Computed values

PdNi₃In₆ in P3m1, #156 by SevenNet-0 (machine-learned potential) -> enthalpy of formation -0.23 eV atom⁻¹
ScV2B6 in P6/mmm, neutral Sc-on-V antisite, 27-atom cell by r2SCAN -> mean radial shift ⟨Δr⟩ of the defect's first neighbours (negative if inward) 0.033 Å, largest atomic shift in the host crystal 0.038 Å
LiLaC₂O₆ in C2/c, #15, Oᵢ⁰, vs. pure elements, 40 atoms/cell by r²SCAN+rVV10 -> E_form 1.67 eV
CoAl₂ in P4/mmm, #123, Ge_{Al}, 1 of 16 replaced by r2SCAN -> unit-cell edge length a 4.078 Å, unit-cell edge length c 2.632 Å, avg. dopant–NN distance (10 neighbors) 2.641 Å, relative change in mean atomic volume -0.233 %
MgZn₇O₈ in C2/m, #12, Al_{Zn} (site 1 of 4), 1 of 21 replaced by r²SCAN+rVV10 (remark: doubtful) -> energy of substitution -2.01 eV
WGeSi in Fmm2, #42 by N12 -> near-Fermi-level density of states (DOS, window half-width ≈ 0.4 eV) 0.203 states/eV per atom
RbCu4Se3 in P4/mmm, Zn substituting for Cu, 1 in 16 by PBEsol -> near-Fermi-level density of states (DOS, window half-width ≈ 0.4 eV) 0.375 states/eV per atom
NbRu₂Fe in Fm3̄m, #225, V_{Ru}⁰, 32-site supercell by PBEsol+DMFT -> largest local d moment surviving at long times in the paramagnet 2.860 μB, maximum short-time (τ = 0) d-shell moment 3.016 μB
Ba₃Sc₂BiO₉ in P3̄m1, #164, Sc_{Ba}⁰ (site 1 of 2), vs. pure elements, 30 atoms/cell by PET-OMAD-S (machine-learned potential) -> E_form -1.96 eV
TaWSSe₃ in Cm, #8, Sb_{Se} (site 1 of 6), 1 of 12 replaced by BEEF-vdW -> near-Fermi-level density of states (DOS, window half-width ≈ 0.4 eV) 0.325 states/eV per atom
LuAgTe₂ in P4̄2₁m, #113 by HSEsol -> calculated min. direct gap 1.419 eV
Nb₂Co₂GaSb in I4̄2d, #122 by r2SCAN (remark: doubtful) -> electron band mass 0.30 m₀
rhombohedral BaTiO3 in R3m by N12 -> electron band mass 1.35 m₀; vs experimental value: BaTiO3 (P4mm): electron mass 6.5 m_e (n-type)
CdZn₄Se₄Te in I4̄m2, #119 by PBEsol -> electron band mass 0.08 m₀
ScHfN₂ (110) in P4/mmm, #123, 6.7 Å thick by HSE06 -> near-Fermi-level density of states (DOS, window half-width ≈ 0.2 eV) 0.174 states/eV per atom
Pd2Te, (001) film, about 12 Å thick, with Pt for the outermost Pd by LDA -> WF 5.25 eV
Mg₂YCu₉ in R3̄m, #166, Au_{Cu} (site 1 of 3), Au doping level: 11.1% by r2SCAN -> near-Fermi-level density of states (DOS, window half-width ≈ 0.4 eV) 0.421 states/eV per atom
Hf₄Zr₃Ti₃Cu₂ in R3̄m, #166 by SOGGA -> near-Fermi-level density of states (DOS, window half-width ≈ 0.4 eV) 1.333 states/eV per atom
NbMn2 in P63/mmc, neutral Nb vacancy, 36-atom cell by HSE06 -> near-Fermi-level density of states (DOS, window half-width ≈ 0.4 eV) 0.775 states/eV per atom
FeRh6Pt in P4/mmm, Au substituting for Fe, 1 in 4 by MS-PBEl -> near-Fermi-level density of states (DOS, window half-width ≈ 0.4 eV) 1.218 states/eV per atom, spin polarization near the Fermi level 2.34 %, M_tot per cell 3.536 μB, largest single-site spin moment (m_max) 3.182 μB
ZrTi2Sn2Se10 in C2/m by HSE06+D3(BJ) (remark: doubtful: it includes the strain energy of another functional's geometry) -> enthalpy of formation -0.95 eV atom⁻¹
Heusler MnCo2Ge, yttrium substituting for manganese, substituted fraction x = 1/8 by r²SCAN+rVV10 -> near-Fermi-level density of states (DOS, window half-width ≈ 0.4 eV) 0.378 states/eV per atom, spin polarization near the Fermi level 54.77 %, M_tot per cell 36.17 μB, largest single-site spin moment (m_max) 3.355 μB
Y₄SiPTe₂ in P2/m, #10, P_{Si}⁰, vs. pure elements, 32 atoms/cell by PET-OMAD-S (machine-learned potential) -> E_form -1.82 eV
Mn₅Fe₇Pd₂Ni₂ in Pm, #6, Mn_{Pd}⁰ (next to 10 Fe and 2 Mn), vs. pure elements, 32 atoms/cell by r2SCAN (remark: doubtful: it includes the strain energy of another functional's geometry) -> E_form 0.30 eV
WAs₂ in C2/m, #12, Nb_{W}, 1 of 12 replaced by HSE06 -> near-Fermi-level density of states (DOS, window half-width ≈ 0.4 eV) 0.287 states/eV per atom
inverse perovskite Rb₃AuO by HSE06 -> calculated widest gap in the density of states around EF 0.986 eV, calculated electronic gap between occupied and empty levels 0.986 eV
CuFeBr₂I₂ in P1, #1 by PBEsol -> largest single-site spin moment (m_max) 3.468 μB
Nb₂Ru₆B in Fm3̄m, #225, Ta_{Nb}, 1 of 8 replaced by HSE06 -> energy of substitution -0.27 eV
Ga₂GeTe (110) in I4̄2d, #122, 4.2 Å thick by WC -> E_vac − E_CBM 3.80 eV
MgRuGa (110) in I4mm, #107, 9.0 Å thick by HSE06 -> near-Fermi-level density of states (DOS, window half-width ≈ 0.2 eV) 0.383 states/eV per atom
Rb2LiAlH6 in P-3m1, neutral Li vacancy, 60-atom cell, from the pure elements by r²SCAN+D3(BJ)-ATM (remark: doubtful: it includes the strain energy of another functional's geometry) -> E_form 3.21 eV
Hf2TiS2Se4 in P-3m1 by rev-vdW-DF2 -> near-Fermi-level density of states (DOS, window half-width ≈ 0.4 eV) 0.287 states/eV per atom